Simulation summary

DFT-r2SCAN gives CuPd3 (I4/mmm) an electronic density of states near the Fermi level (within about 0.2 eV) of 1.274 states/eV per atom and a mean carrier speed at the Fermi energy of 2.566 10⁵ m/s.
r²SCAN-L gives orthorhombic Au₃Ga₂B (Pmm2) (cell parameters taken from Ir₃Ga₂B) an electronic density of states near the Fermi level (within about 0.2 eV) of 0.307 states/eV per atom.